First-principles data

formula; system; method; remark; core-level Al 2p binding energy (from the Fermi level, calibrated to one measured line) [eV]
amorphous Al2O3 sandwiched between two W(110) electrodes; "Al atom (bonded to 5 O at 1.79 to 1.99 Å; 3.9 Å into the amorphous Al2O3 from the electrode's outer plane) in a stack"; LAK ΔSCF on r2SCAN geometries; "atoms' shifts narrowly missed their lab check; one small model of the interface; the stack has a lower, rebuilt form; the oxide's binding energies are probably too high"; 75.19